DFT results

compound	symmetry	functional	result
Al8As3PSb4	R-3m	r2SCAN	electronic DOS in a window of about ±0.4 eV centered on the Fermi energy 0.325 states/eV per atom; ΔH_mix relative to Al₂AsSb (R3̄m) and Al₂PSb (R3̄m) 3.011 meV atom⁻¹
rhombohedral Ir₃Co₂	R3̄m	PBEsol	electronic DOS in a window of about ±0.2 eV centered on the Fermi energy 1.179 states/eV per atom; DOS spin polarization near E_F -13.66 %; VRH shear modulus G 194.7 GPa; E_VRH 484.5 GPa; c11 635.7 GPa; c12 192.5 GPa